DFT results

revTPSS predicts that MgCdGe2P4 (I-4) (-2.4% biaxial strain in the (001) plane) has a hole mass (harmonic mean over directions) of 0.276 m_e.
revPBE predicts that a 2D slab of ZnBi2Te4 (zinc bismuth telluride) (both in-plane lattice constants changed by +1.2%) has an ionization energy of 5.1 eV.
PBEsol gives Fe7Pt8Ni (Cmmm) (at 16 GPa) a volume of 13 Å³ per atom.
PBE predicts that Li2TiTa intermetallic (Pmm2, orthorhombic) (in the Li2ScTa lattice) has a density of states within about 0.2 eV of the Fermi level of 0.772 states/eV per atom and a mean Fermi velocity of 3.258 10⁵ m/s.
WC gives a sheet of Mn4Se3Te (+1.5% uniaxial strain along a shortest lattice vector) (remark: doubtful) a work function of 4.1 eV.
SevenNet-l3i5 (machine-learned potential) predicts that BAl2Sb2As (P3m1, trigonal) has a shear modulus (Hill average) of 16.02 GPa, a Young's modulus (Hill average) of 43.93 GPa, an elastic constant C11 of 64.99 GPa, an elastic constant C12 of 42.71 GPa, an elastic constant C13 of 50.20 GPa and an elastic constant C33 of 119.2 GPa.
HSE06@PBE gives a 2D slab of Ge2PBr (uniaxial strain of +1.2% parallel to the shortest primitive vector) an electron affinity of 4.2 eV.
HSE06@PBE predicts that InGa3Al2N6 (P-4m2) (+3% biaxial strain in the (001) plane, other dimensions held) has a calculated band gap of 2.2 eV.
PET-OMat-S (machine-learned potential) predicts that Hf5CoSn3 intermetallic (P6_3/mcm, hexagonal) has a volume of 21 Å³ per atom.
GW (G0W0 from PBE) predicts that cubic SrZrO3 (Pm-3m, cubic) has a calculated smallest direct gap of 5.222 eV.
revPBE predicts that HfTiN2 (hafnium titanium nitride) (P4/mmm, tetragonal) ((001) biaxial strain, ε = +1%) has a calculated band gap of 0.0 eV.
PBEsol predicts that Ni3Sn2Sb2 (nickel tin antimonide) (C2/m, monoclinic) has a lattice constant a of 12.09 Å, a lattice constant b of 4.019 Å, a lattice constant c of 5.309 Å, a density of 8.771 g/cm³, a mean distance to the nearest neighbour of 2.575 Å and a β of the conventional cell of 105.4 °.